## WMoS3O, ultrathin sheet
DFT (PBEsol) results
energy of mixing from WMoO4 and WMoS4 as such sheets: 47.61 meV/atom